Calculated properties

Formula; System; Functional; Remark; Isotropic hyperfine interaction constant of the ¹⁷O nucleus [MHz]; Principal ¹⁷O hyperfine coupling constant of smallest magnitude [MHz]; ¹⁷O HFC tensor principal value of intermediate magnitude [MHz]; Principal ¹⁷O HFCC (largest in magnitude) [MHz]
a-InZnO (In:Zn = 1:5); "O atom (neighbours Zn at 1.97 Å (which has 4 O), Zn at 2.04 Å (4 O), In at 2.11 Å (5 O), Zn at 2.18 Å (4 O); H at 2.18 Å; 2.18 Å from the defect) at interstitial H (charge 0; as H on metal; nearest metals Zn at 1.6 Å, Zn at 1.8 Å, In at 2.7 Å, Zn at 2.9 Å and Zn at 2.9 Å)"; DFT (r2SCAN); "a learned potential made the glass; the structure isn't a minimum in HSE06; this form is never the stable one in HSE06"; -47.0; -24.0; -24.0; -92.0
amorphous In-Ga-Zn-O (In:Ga:Zn = 1:1:2); "O atom (neighbours Ga at 1.85 Å (which has 3 O), Zn at 2.00 Å (4 O), In at 2.26 Å (6 O); 2.75 Å from the defect) at an O vacancy (charge +1; the missing O was bonded to 1 In, 1 Ga and 2 Zn; nearest metals Ga at 1.7 Å, Zn at 2.2 Å, In at 2.4 Å, Zn at 2.9 Å and Ga at 3.2 Å)"; HSE06 on r²SCAN geometries; "not checked against measurements; a learned potential made the glass; this form is never the stable one in HSE06"; -40.4; -29.1; -29.5; -62.5
amorphous In-Ga-Zn-O (In:Ga:Zn = 1:3:2); "O atom (neighbours Ga at 1.83 Å (which has 4 O), Zn at 1.97 Å (3 O), In at 2.12 Å (5 O); H at 2.08 Å; 2.08 Å from the defect) at an O vacancy holding two H (charge +1; as two H on metals; the missing O was bonded to 1 In, 1 Ga and 2 Zn; nearest metals Ga at 1.7 Å, Zn at 1.9 Å, Zn at 2.3 Å, In at 2.8 Å and Zn at 3.5 Å)"; HSE06 on r²SCAN geometries; "a learned potential made the glass; this form is never the stable one in HSE06"; -101; -68.0; -69.0; -167
amorphous In-Ga-Zn-O (In:Ga:Zn = 2:3:1); "O atom (neighbours Ga at 1.85 Å (which has 5 O), Zn at 2.01 Å (5 O), In at 2.20 Å (5 O), In at 2.26 Å (6 O); 2.84 Å from the defect) at an O vacancy (charge +1; the missing O was bonded to 2 In and 2 Ga; nearest metals Ga at 1.9 Å, In at 2.0 Å, In at 2.6 Å, Ga at 2.7 Å and Zn at 3.0 Å)"; LAK on r²SCAN geometries; "not checked against measurements; a learned potential made the glass; this form is never the stable one in HSE06"; -45.5; -34.8; -34.9; -66.6
a-GaZnO (Ga:Zn = 1:1); "O atom (neighbours Ga at 1.84 Å (which has 3 O), Ga at 1.87 Å (4 O), Zn at 2.09 Å (5 O); 2.57 Å from the defect) at an O vacancy (charge +1; the missing O was bonded to 2 Ga and 2 Zn; nearest metals Zn at 1.9 Å, Ga at 2.0 Å, Ga at 2.5 Å, Zn at 2.6 Å and Zn at 3.1 Å)"; LAK on r²SCAN geometries; "not checked against measurements; a learned potential made the glass; this form is never the stable one in HSE06"; -58.4; -50.2; -50.6; -74.3
amorphous In-Ga-Zn-O (In:Ga:Zn = 2:1:2); "O atom (neighbours Ga at 1.88 Å (which has 3 O), In at 2.17 Å (5 O), In at 2.18 Å (6 O), Zn at 2.44 Å (6 O); 3.19 Å from the defect) at an O vacancy holding one H (charge 0; as H on metal; the missing O was bonded to 3 In and 1 Ga; nearest metals Ga at 1.8 Å, In at 2.4 Å, In at 2.5 Å, In at 2.6 Å and Ga at 3.4 Å)"; LAK on r²SCAN geometries; "not checked against measurements; a learned potential made the glass; it may ionize in a larger cell; this form is never the stable one in HSE06"; -52.8; -41.7; -41.9; -74.9
amorphous Ga2O3 (a-Ga2O3); "O atom (neighbours Ga at 1.78 Å (which has 3 O), Ga at 1.92 Å (5 O), Ga at 1.94 Å (5 O); 3.02 Å from the defect) at an O vacancy holding one H (charge 0; as H on metal; the missing O was bonded to 3 Ga; nearest metals Ga at 1.1 Å, Ga at 1.8 Å, Ga at 3.0 Å, Ga at 3.5 Å and Ga at 3.7 Å)"; LAK on r²SCAN geometries; "not checked against measurements; a learned potential made the glass; this form is never the stable one in HSE06"; -49.6; -35.2; -35.8; -77.9
amorphous In-Ga-Zn-O (In:Ga:Zn = 1:4:1); "O atom (neighbours Ga at 1.83 Å (which has 4 O), Ga at 1.87 Å (5 O), In at 2.16 Å (5 O); 3.25 Å from the defect) at an O vacancy (charge +1; the missing O was bonded to 1 Ga and 2 Zn; nearest metals Zn at 1.6 Å, Ga at 2.0 Å, Zn at 2.2 Å, Ga at 3.2 Å and In at 3.6 Å)"; LAK on r²SCAN geometries; "not checked against measurements; a learned potential made the glass; this form is never the stable one in HSE06"; -27.9; -18.5; -18.9; -46.3
amorphous In-Ga-Zn-O (In:Ga:Zn = 5:1:6); "O atom (neighbours Zn at 1.98 Å (which has 5 O), In at 2.19 Å (4 O), In at 2.23 Å (6 O), In at 2.29 Å (5 O); 3.08 Å from the defect) at an O vacancy (charge +1; the missing O was bonded to 2 In and 2 Zn; nearest metals Zn at 2.0 Å, In at 2.0 Å, In at 2.1 Å, Zn at 2.2 Å and Zn at 3.1 Å)"; HSE06 on r²SCAN geometries; "not checked against measurements; a learned potential made the glass; it may ionize in a larger cell; this form is never the stable one in HSE06"; -66.7; -53.2; -53.4; -93.5
a-GaZnO (Ga:Zn = 1:2); "O atom (neighbours Ga at 1.84 Å (which has 4 O), Zn at 1.96 Å (4 O), Zn at 2.01 Å (4 O); H at 2.17 Å; 2.17 Å from the defect) at interstitial H (charge 0; as H on metal; nearest metals Zn at 1.8 Å, Zn at 2.3 Å, Zn at 2.4 Å, Ga at 2.7 Å and Ga at 2.8 Å)"; DFT (r2SCAN); "a learned potential made the glass; the structure isn't a minimum in HSE06; this form is never the stable one in HSE06"; -63.0; -30.0; -30.0; -129
low-density a-InGaZnO4 model with ρ = 5.24 g·cm⁻³; "O atom (neighbours Ga at 2.00 Å (which has 4 O), Ga at 2.01 Å (5 O), In at 2.18 Å (4 O), In at 2.24 Å (4 O); 3.16 Å from the defect) at an O vacancy (charge +1; the missing O was bonded to 2 In and 2 Zn; nearest metals In at 2.2 Å, Zn at 2.4 Å, In at 2.5 Å, Zn at 2.6 Å and Ga at 3.7 Å)"; DFT (r2SCAN); "not checked against measurements; a learned potential made the glass; this form is never the stable one in HSE06"; -133; -110; -111; -176
amorphous In-Ga-Zn oxide (In:Ga:Zn = 3:1:2); "O atom (neighbours Zn at 2.04 Å (which has 5 O), Zn at 2.08 Å (5 O), In at 2.13 Å (4 O), In at 2.18 Å (6 O); 2.88 Å from the defect) at an O vacancy (charge +1; the missing O was bonded to 3 In; nearest metals In at 2.1 Å, In at 2.3 Å, In at 3.0 Å, Zn at 3.4 Å and Zn at 3.4 Å)"; HSE06 on r²SCAN geometries; "not checked against measurements; a learned potential made the glass; it may ionize in a larger cell; this form is never the stable one in HSE06"; -47.5; -39.0; -39.3; -64.3
amorphous In-Ga-Zn-O (In:Ga:Zn = 1:2:1); "O atom (neighbours Ga at 1.83 Å (which has 3 O), Ga at 1.87 Å (4 O), Zn at 2.02 Å (4 O); 3.07 Å from the defect) at an O vacancy (charge +1; the missing O was bonded to 3 Ga; nearest metals Ga at 1.7 Å, Ga at 1.9 Å, Ga at 2.6 Å, Ga at 3.4 Å and Zn at 3.4 Å)"; DFT (r2SCAN); "not checked against measurements; a learned potential made the glass; this form is never the stable one in HSE06"; -30.6; -15.9; -16.2; -59.7
amorphous In-Ga-Zn-O (In:Ga:Zn = 10:1:1); "O atom (neighbours Ga at 1.80 Å (which has 3 O), In at 2.11 Å (5 O), In at 2.11 Å (5 O); 3.14 Å from the defect) at an O vacancy (charge +1; the missing O was bonded to 3 In and 1 Ga; nearest metals Ga at 1.9 Å, In at 2.3 Å, In at 2.5 Å, In at 2.8 Å and In at 3.5 Å)"; DFT (r2SCAN); "not checked against measurements; a learned potential made the glass; this form is never the stable one in HSE06"; -41.7; -34.3; -34.6; -56.2
amorphous In-Zn oxide (In:Zn = 1:2); "O atom (neighbours Zn at 1.89 Å (which has 2 O), Zn at 1.99 Å (4 O), Zn at 2.06 Å (4 O), In at 2.11 Å (5 O); 2.77 Å from the defect) at an O vacancy holding one H (charge 0; as H on metal; the missing O was bonded to 1 In and 3 Zn; nearest metals Zn at 2.0 Å, Zn at 2.2 Å, Zn at 2.3 Å, In at 2.4 Å and Zn at 2.7 Å)"; LAK on r²SCAN geometries; "not checked against measurements; a learned potential made the glass; it may ionize in a larger cell; this form is never the stable one in HSE06"; -68.7; -54.5; -55.0; -96.6
a-InZnO (In:Zn = 1:1); "O atom (neighbours Zn at 2.04 Å (which has 4 O), In at 2.09 Å (4 O), In at 2.21 Å (6 O), In at 2.26 Å (6 O); 3.61 Å from the defect) at an O vacancy (charge +1; the missing O was bonded to 2 In and 1 Zn; nearest metals In at 2.0 Å, Zn at 2.1 Å, In at 2.2 Å, In at 3.1 Å and In at 3.3 Å)"; LAK on r²SCAN geometries; "not checked against measurements; a learned potential made the glass; it may ionize in a larger cell; this form is never the stable one in HSE06"; -28.9; -21.5; -21.7; -43.6